| formula | space group | theory | remark | E_f [eV per atom] | experiment |
|---|---|---|---|---|---|
| alpha-NiS | P63/mmc | DFT-r2SCAN | - | -0.37 | formation enthalpy = -92.8 kJ/mol (NiAs type, 298 K) |
| ordered Ge0.5Si0.5O2 | No. 44 | MACE-MPA-0+D3(BJ) (machine-learned potential) | - | -2.33 | - |
| Nb3V3Mn2 | R3m | PET-OMat-S (machine-learned potential) | - | -0.05 | - |
| In4N3P | P3m1 | DFT-PBEsol | - | 0.04 | - |
| BaGe | No. 63 | DFT-r2SCAN | - | -0.69 | - |
| In3Ag5O4 | Cm | revPBE | doubtful: it includes the strain energy of another functional's geometry | -0.18 | - |
| Sc3Al2InN6 | No. 25 | MACE-MPA-0 (machine-learned potential) | - | -1.25 | - |
| Au5Pb2O6 | No. 162 | SevenNet-0 (machine-learned potential) | - | -0.34 | - |
| BaSrRuTiO6 | No. 216 | MACE-MPA-0 (machine-learned potential) | - | -2.59 | - |
| SnSeTe | No. 156 | rev-vdW-DF2 | - | -0.19 | - |
| MoReTe4 | No. 187 | DFT-PBE | doubtful: it includes the strain energy of another functional's geometry | -0.04 | - |
| ZrAgTeSe | R3m | DFT-PBE | doubtful: it includes the strain energy of another functional's geometry | -0.60 | - |
| InAl2PAs2 | No. 44 | WC | doubtful: it includes the strain energy of another functional's geometry | -0.38 | - |
| ordered Pt2Ge0.5Si0.5 | No. 187 | DFT-PBE | - | -0.32 | - |
| LiCoMo2O8 | No. 15 | PBE+U | - | -1.92 | - |
| CrAu7 | No. 225 | DFT-r2SCAN | doubtful: it includes the strain energy of another functional's geometry | -0.02 | - |